First-principles data

compound	symmetry	system	theory	remark	result
NiAs-type nickel(II) telluride	P63/mmc	-1.5% biaxial strain in the (0001) plane, other dimensions held	DFT (PBE)	-	computed energy gap 0.00 eV
GaScN2	P3m1	-	PET-OMat-S (machine-learned potential)	-	formation enthalpy -1.05 eV atom⁻¹
ordered TaW1.5Mo0.5	Cmm2	-	DFT (PBEsol)	-	atomic volume 16.2 Å³ per atom
O6SnSr2Ti	Fm-3m	+1.2% uniaxial strain along [110]	DFT (PBEsol)	-	density ρ 5.743 g/cc; average nearest-neighbor distance 2.126 angstrom; min. Ti–1NN distance 1.939 angstrom; maximum first-shell Ti–neighbour separation r_max 1.953 angstrom; mean transverse normal strain -0.305 %
antimony sulfoiodide (SbSI)	Pnma	+4.5% shear strain between [010] and [100]	PBE+D3(BJ)	-	m_e* 0.33 m₀
NbPtSe2Te2	P2/m	-	PBE+D3(BJ)	-	DOS near E_F (about ±0.2 eV) 0.727 states/eV per atom
CHf4N3	Pm-3m	-1% biaxial strain in the (001) plane	PET-MAD-S 1.6 (machine-learned potential)	-	E_strained − E_unstrained 4.828 meV/atom; half-trace of the in-plane stress tensor (compression negative) -6.674 GPa
PbSnTe2	-	two-dimensional crystal	PBE+SOC	doubtful	ionization potential 4.15 eV
lanthanum digermanide (LaGe2)	P6/mmm	-	DFT (r2SCAN)	-	atomic volume 24.2 Å³ per atom
CoCu2Pt3	P3m1	-3% biaxial strain in the (11-20) plane	EAM (force field)	-	E_strained − E_unstrained 19.95 meV/atom; half-trace of the in-plane stress tensor (compression negative) -8.114 GPa
CdMnTe2	I-42d	-	DFT (PBEsol)	not the ground state	magnetization M 1.25 μB/atom
BaBiNaO6Zr	P4/nmm	-1.5% uniaxial strain along [110]	DFT (PBE)	-	E_strained − E_unstrained 2.815 meV/atom; longitudinal stress in uniaxial tension (+) or compression (−) -3.908 GPa